First-principles data

When VCr (space group No. 221) is calculated with PBEsol, the D(E) averaged from about 0.2 eV below to about 0.2 eV above E_F is 0.919 states/eV per atom, the mean Fermi velocity ⟨v_F⟩ is 4.794 10⁵ m/s, the G_H is 58.83 GPa, the E_Hill is 163.1 GPa, the C11 is 406.9 GPa and the C12 is 156.0 GPa.
When W2N (space group No. 58) is calculated with OFR2, the D(E) averaged from about 0.2 eV below to about 0.2 eV above E_F is 0.558 states/eV per atom.